DFT results

Q: What does r2SCAN+rVV10 give for hydroxylated β-Ga2O3(010), with 5.8 terminal OH and 5.8 bridging OH per nm², after adsorbing 5.8 HCl per nm² (1.37 nm² cell) (remark: a rebuilt layer, which a real surface needn't reach)?
A: The ΔE_vac vs. the unmodified surface (referenced to the potential deep in the slab) is 0.29 eV.

Task: estimate the RPBE//r2SCAN+rVV10 result for OH-terminated a-InGaZnO₄ (rearranged) after substitution of Br for 0.9 OH per nm² (1.16 nm² cell) (remark: one patch of a glass that a learned potential made).
Answer: ΔE_vac vs. the unmodified surface (referenced to the potential deep in the slab) 0.50 eV

Task: estimate the HSE06//r2SCAN+rVV10 result for β-Si₃N₄(0001) with 6.0 NH₂ and 6.0 NH per nm², after replacing 4.0 NH₂ per nm² by F (1.50 nm² cell).
Answer: ΔE_vac vs. the unmodified surface (referenced to the potential deep in the slab) 1.27 eV

Task: estimate the RPBE//r2SCAN+rVV10 result for the originally adsorbate-free (111) facet of bixbyite In₂O₃ after an uptake of 5.1 HF per nm² (1.78 nm² cell) (remark: a rebuilt layer, which a real surface needn't reach).
Answer: ΔE_vac vs. the unmodified surface (referenced to the potential deep in the slab) 0.14 eV

Q: What does RPBE//r2SCAN+rVV10 give for initially bare amorphous Al2O3, after adsorbing 14.4 HF per nm² (1.11 nm² cell) (remark: a rebuilt layer, which a real surface needn't reach; one patch of a glass that a learned potential made; the slab may be too thin)?
A: The ΔE_vac vs. the unmodified surface (referenced to the potential deep in the slab) is -0.03 eV.

Task: estimate the RPBE//r2SCAN+rVV10 result for a structurally rearranged, initially clean (001) face of monoclinic HfO₂ with 8.5 oxygen atoms per square nanometer each replaced by 2 F (1.05 nm² cell) (remark: a rebuilt layer, which a real surface needn't reach).
Answer: ΔE_vac vs. the unmodified surface (referenced to the potential deep in the slab) 1.25 eV

Q: What does RPBE//r2SCAN+rVV10 give for the originally bare (10-10) face of wurtzite-type ZnO after uptake of 3.0 HF molecules per square nanometer (1.34 nm² cell)?
A: The ΔE_vac vs. the unmodified surface (referenced to the potential deep in the slab) is 1.13 eV.

Q: What does r2SCAN+rVV10 give for F-adsorbed Si(100) (θ = 5.1 F/nm², clean starting surface: p(2×2), buckled dimers) (1.18 nm² cell) (remark: this method missed its lab check on level shifts)?
A: The ΔE_vac vs. the unmodified surface (referenced to the potential deep in the slab) is 0.90 eV.

Task: estimate the rev-vdW-DF2//r2SCAN+rVV10 result for the initially bare anatase TiO₂(101) surface at an adsorbed HF coverage of 3.4 nm⁻² (1.16 nm² cell) (remark: a rebuilt layer, which a real surface needn't reach).
Answer: ΔE_vac vs. the unmodified surface (referenced to the potential deep in the slab) 0.11 eV

Q: What does r2SCAN+rVV10 give for α-quartz SiO2(0001) with 9.7 geminal silanols per nm², after adsorbing 4.2 HCl per nm² (1.44 nm² cell)?
A: The ΔE_vac vs. the unmodified surface (referenced to the potential deep in the slab) is 0.78 eV.

Task: estimate the RPBE//r2SCAN+rVV10 result for the AlN (0001) face bearing NH₃ on one in four first-layer Al atoms and NH₂ on all the others, once Cl has displaced 6.0 NH₂/nm² (1.00 nm² cell) (remark: a rebuilt layer, which a real surface needn't reach; the polar slab has an unscreened field).
Answer: ΔE_vac vs. the unmodified surface (referenced to the potential deep in the slab) 2.10 eV

Task: estimate the HSE06//r2SCAN+rVV10 result for diamond (100) surface, initially bare with (2×1) symmetric dimers, with 2.0 × 10¹⁴ H atoms/cm² adsorbed (1.01 nm² cell) (remark: r2SCAN+rVV10 missed its lab check on level shifts; r2SCAN+rVV10's magnetism here may be an artefact).
Answer: ΔE_vac vs. the unmodified surface (referenced to the potential deep in the slab) -0.39 eV

Q: What does r2SCAN+rVV10 give for hydroxylated rutile SnO2(110), with 4.7 terminal OH and 4.7 bridging OH per nm², after adsorbing 4.7 HCl per nm² (1.29 nm² cell) (remark: sensitive to the slab's thickness)?
A: The ΔE_vac vs. the unmodified surface (referenced to the potential deep in the slab) is 0.65 eV.

Task: estimate the RPBE//r2SCAN+rVV10 result for the GaN (0001) face bearing H₂O on one in four first-layer Ga atoms and OH on all the others, once F has displaced 5.7 OH/nm² (1.05 nm² cell) (remark: the polar slab has an unscreened field; the starting surface has a lower form).
Answer: ΔE_vac vs. the unmodified surface (referenced to the potential deep in the slab) 1.01 eV

Task: estimate the r2SCAN+rVV10 result for HBr/MgO(100) (0.7 molecules nm⁻² adsorbed on the clean surface) (1.41 nm² cell).
Answer: ΔE_vac vs. the unmodified surface (referenced to the potential deep in the slab) 0.99 eV

Task: estimate the rev-vdW-DF2//r2SCAN+rVV10 result for initially bare Si0.5Ge0.5(100), with buckled dimers (p(2×2)), after adsorbing 4.9 HCl per nm² (1.23 nm² cell) (remark: a rebuilt layer, which a real surface needn't reach; one random arrangement of the alloy; r2SCAN+rVV10 missed its lab check on level shifts).
Answer: ΔE_vac vs. the unmodified surface (referenced to the potential deep in the slab) 0.39 eV

Task: estimate the RPBE//r2SCAN+rVV10 result for initially bare m-ZrO₂(-111) after substitution of 6.8 O/nm² by 2 Cl per O removed (1.33 nm² cell) (remark: a rebuilt layer, which a real surface needn't reach).
Answer: ΔE_vac vs. the unmodified surface (referenced to the potential deep in the slab) 1.56 eV